DFT results

Calculations on monoclinic NaLiV2Se4 (space group #10) (ε_[001] = +0.75%, uniaxial) with GGA-PBEsol yield a net magnetization of 0.50 μ_B/atom. Calculations on α-quartz-type AlPO4 with HSE06@PBE yield a computed VBM–CBM gap of 7.61 eV. In the lab, AlPO4 (phase not stated) shows an optical gap of 8.1 eV. Calculations on rhombohedral Al4C2Ge (space group #160) (under 8 GPa) with DFT-LDA yield a DOS near EF (about ±0.2 eV) of 0.366 states/eV per atom. Calculations on ZrSiC2 (space group P3m1) with GGA-PBE (remark: doubtful) yield an electron effective mass of 0.24 m₀.